DFT results

Calculations on BaTiS3 (P63/mmc) with r2SCAN+rVV10 yield a density of 4.13 g/cm³, an energy above competing phases of 18 meV/atom and a cohesive energy of 5.24 eV/atom.
With GGA-PBE, we obtain for Y2Cu3Be4 (R-3m) a density of 5.34 g/cm³, an energy above competing phases of 121 meV/atom, a cohesive energy of 3.87 eV/atom and a states at Fermi level of 0.51 per eV per atom.